First-principles data

When famatinite Cu3SbS4(112) (space group No. 121) is calculated with RPA, on RPBE's structures, the RPA adsorption energy of OH is 0.46 eV.